{"compound": "acetic acid adsorbed on fluorinated MgO(111), with 13.1 bridging F per nm²", "system": "coverage 1.09 × 10¹⁴ cm⁻², molecular state", "method": "ωB97M-V//r2SCAN+rVV10", "remark": "not checked against measurements", "adsorption energy (negative if bound) [eV]": -0.29}
{"compound": "Ni(iPr-amd)2 adsorbed on Ni/Si-terminated NiSi(111) precovered with 3.9 Cl per nm²", "system": "1.54 nm² cell, iPr-amd: N,N'-diisopropylacetamidinate", "method": "optB88-vdW//rev-vdW-DF2", "remark": "the same calculation in rev-vdW-DF2 missed its lab check on clean surfaces; the surface itself rearranges; the layer rearranges into a higher form than its reference, and a lower one may exist; an adsorbed state may be short-lived; the search may have missed a lower arrangement of the layer", "adsorption energy (negative if bound) [eV]": -2.63}
{"compound": "SiH3Cl adsorbed on Si-terminated IrSi(011) (axes b < a < c) precovered with 2.5 CH2CHCH2 per nm²", "system": "simulation cell of 1.57 nm² in the surface plane", "method": "optB88-vdW//rev-vdW-DF2", "remark": "the same calculation in rev-vdW-DF2 missed its lab check on clean surfaces", "adsorption energy (negative if bound) [eV]": -0.41}
{"compound": "CH3C(CH2)OH/Pt(111)", "method": "optB88-vdW//rev-vdW-DF2", "remark": "the same calculation in rev-vdW-DF2 missed its lab check", "adsorption energy (negative if bound) [eV]": -1.51, "formation energy (against CH4(g), H2O(g) and H2(g)) [eV]": 1.80}
{"compound": "WCl6 adsorbed on Si(111), with one H on each top Si atom", "system": "coverage 0.87 per nm², intact", "method": "rev-vdW-DF2//r2SCAN+rVV10", "remark": "not checked against measurements; the gap nearly closes, so it's sensitive to the cell and method", "adsorption energy (negative if bound) [eV]": -0.47}
{"compound": "SiCl4 adsorbed on Si-terminated NiSi2(111) precovered with 3.5 CH3 per nm²", "system": "1.15 nm² cell", "method": "RPBE//rev-vdW-DF2", "remark": "the same calculation in rev-vdW-DF2 missed its lab check on clean surfaces", "adsorption energy (negative if bound) [eV]": 0.17, "change in adsorption energy from the clean surface (positive if weaker) [eV]": -0.06}
{"compound": "AlH2(N(CH3)2) adsorbed on Al-terminated NiAl(100)", "method": "RPBE//rev-vdW-DF2", "remark": "the same calculation in rev-vdW-DF2 missed its lab check", "adsorption energy (negative if bound) [eV]": -2.05, "formation energy (against Al(s), CH4(g), NH3(g) and H2(g)) [eV]": 0.72}
{"compound": "RuCp2 adsorbed on α-quartz SiO2(0001) with 9.7 F per nm²", "system": "coverage 0.70 × 10¹⁴ cm⁻², molecular state", "method": "r2SCAN+rVV10", "remark": "not checked against measurements", "adsorption energy (negative if bound) [eV]": -0.38}
{"compound": "GaMe3 adsorbed on 4H-SiC(000-1), with one H on each top C atom", "system": "coverage 1.02 × 10¹⁴ cm⁻², molecular state", "method": "HSE06-D3//r2SCAN+rVV10", "remark": "not checked against measurements", "adsorption energy (negative if bound) [eV]": -0.59}
{"compound": "GaMe3 adsorbed on fluorinated monoclinic ZrO2(001), with 7.5 bridging F per nm²", "system": "coverage 0.93 × 10¹⁴ cm⁻², molecular state", "method": "rev-vdW-DF2//r2SCAN+rVV10", "remark": "not checked against measurements", "adsorption energy (negative if bound) [eV]": -0.75}
{"compound": "CH3CH(CH3)OH on the (110) surface of molybdenum precovered with 10.7 oxygen atoms per nm²", "system": "simulation cell of 1.12 nm² in the surface plane", "method": "rev-vdW-DF2", "remark": "this method missed its lab check on clean surfaces; the layer has a lower arrangement that the search missed", "adsorption energy (negative if bound) [eV]": -1.33}
{"compound": "CH4 on clean β-Si3N4(10-10)", "system": "coverage 0.76 × 10¹⁴ cm⁻², molecular state", "method": "rev-vdW-DF2//r2SCAN+rVV10", "remark": "not checked against measurements", "adsorption energy (negative if bound) [eV]": -0.22}
{"compound": "Rh(C2H4)2(acac) on Rh(111) with 10.2 Si atoms nm⁻² preadsorbed", "system": "1.57 nm² cell, acac: acetylacetonate", "method": "optB88-vdW//rev-vdW-DF2", "remark": "the same calculation in rev-vdW-DF2 missed its lab check on clean surfaces; the surface itself rearranges; a bond is so stretched that an adsorbate may be little more than its pieces; an adsorbed state may be short-lived", "adsorption energy (negative if bound) [eV]": -3.79}
{"compound": "ethanethiol adsorbed on clean IrO2(110)", "system": "coverage 0.83 × 10¹⁴ cm⁻², molecular state", "method": "rev-vdW-DF2", "remark": "the same calculation in r2SCAN+rVV10 missed its lab check; the thin slab distorts; at best metastable, as a reacted form is lower in r2SCAN+rVV10", "adsorption energy (negative if bound) [eV]": -2.73}
{"compound": "acetylacetone (enol) adsorbed on TiN(111), with a full layer of F in the places of the next N", "system": "coverage 1.08 per nm², intact", "method": "rev-vdW-DF2", "remark": "not checked against measurements; an idealized termination", "adsorption energy (negative if bound) [eV]": -0.45}
{"compound": "Cl adatom on Al/Co-terminated CoAl(110) pre-dosed with CH3 at 6.6 nm⁻²", "system": "simulation cell of 0.91 nm² in the surface plane", "method": "r2SCAN+rVV10//rev-vdW-DF2", "remark": "the same calculation in rev-vdW-DF2 missed its lab check on clean surfaces; the slab's lower magnetic state isn't used", "adsorption energy (negative if bound) [eV]": -3.18, "change in adsorption energy from the clean surface (positive if weaker) [eV]": 0.81}